compound  case  method  remark  result
amorphous Si₃N₄ with 4.3 NH₂ and 4.3 NH per 100 Å² of surface  reaction Ru(tmm)(CO)3 → Ru(tmm)(CO)2* + CO (Ru(tmm)(CO)3 = tricarbonyl(trimethylenemethane)ruthenium) at a full inhibitor layer of acetic acid (bound by AcOH + NH2* → C2H3O2* + NH3; 4.3 per nm²), less one molecule per cell,, 1.16 nm² cell, gas at 10 Pa  transition-state theory on r2SCAN+rVV10  not checked against measurements; its edge-sharing tetrahedra may be unusually reactive; one patch of a glass that a learned potential made; the slab has a lower form; with estimated vibrations  Arrhenius Ea of the reaction from the adsorbed state at 250 °C 1.69 eV; log10(ν / s⁻¹) of the reaction out of the adsorbed state at 250 °C 13.5; log10 k_fwd (k_fwd in s⁻¹, adsorbed reactant) at 250 °C -2.8; log10 of the backward rate constant (s⁻¹) at 250 °C 8.3; log10 of the reactive sticking probability at 250 °C -14.7
bare W(110)  reaction Hf(MeCp)2Me(OMe) → C14H19HfO* + H* (by C-H scission; Hf(MeCp)2Me(OMe) = methoxo(methyl)bis(methylcyclopentadienyl)hafnium), 1.13 nm² cell, gas at 10 Pa  transition-state theory on r2SCAN+rVV10  this method missed its lab check on sticking probabilities; crowded by its periodic images; the adsorbed molecule has a nearly broken bond; with estimated vibrations  Arrhenius Ea of the reaction from the adsorbed state at 250 °C 0.09 eV; log10(ν / s⁻¹) of the reaction out of the adsorbed state at 250 °C 13.4; log10 k_fwd (k_fwd in s⁻¹, adsorbed reactant) at 250 °C 12.6
methylated amorphous SiO2 (a model of SiOCH), with 2.8 Si-CH3 and 1.4 OH per nm²  reaction EtOH → OEt* + H* (by O-H scission, opening one of the surface's Si-O bonds; EtOH = ethanol), 1.45 nm² cell, gas at 10 Pa  transition-state theory on HSE06-D3(BJ)//r2SCAN+rVV10  r2SCAN+rVV10 missed its lab check on sticking probabilities; one patch of a glass that a learned potential made; the slab may have a lower form  Arrhenius Ea of the reaction from the adsorbed state at 250 °C 0.82 eV; log10 k_fwd (k_fwd in s⁻¹, adsorbed reactant) at 250 °C 3.7; log10 of the backward rate constant (s⁻¹) at 250 °C 3.9; log₁₀ of the forward reaction rate per surface site (s⁻¹) at 250 °C, back reaction ignored -1.9
amorphous Al₂O₃ surface with an OH density of 7.2 nm⁻²  reaction [C4H12NSi]* + Mo(C6H6)2 → [C4H12NSi]Mo(C6H6)* + C6H6 at a full inhibitor layer of bis(dimethylamino)dimethylsilane (bound by SiMe2(NMe2)2 + H* → SiC4H12N* + C2H7N; 1.8 per nm²), 1.11 nm² cell, gas at 10 Pa  transition-state theory on HSE06-D3(BJ)//r2SCAN+rVV10  not checked against measurements; from a constrained structure, not a true saddle; one patch of a glass that a learned potential made; the slab has a lower form; the true top may be higher; with estimated vibrations  Arrhenius Ea of the reaction from the adsorbed state at 250 °C 2.58 eV; log10 k_fwd (k_fwd in s⁻¹, adsorbed reactant) at 250 °C -11.3
pristine Ru(0001)  reaction Hf(NEtMe)4 → C12H31HfN4* + H* (by C-H scission; Hf(NEtMe)4 = tetrakis(ethylmethylamido)hafnium) at a full inhibitor layer of butanethiol (bound by BuSH → C4H9S* + ½ H2; 5.7 per nm²), 1.57 nm² cell, gas at 10 Pa  transition-state theory on optB88-vdW//r2SCAN+rVV10  not checked against measurements; from a constrained structure, not a true saddle; with estimated vibrations  Arrhenius Ea of the reaction from the adsorbed state at 250 °C 5.82 eV; log10 k_fwd (k_fwd in s⁻¹, adsorbed reactant) at 250 °C -46.3; log10 of the reactive sticking probability at 250 °C -59.1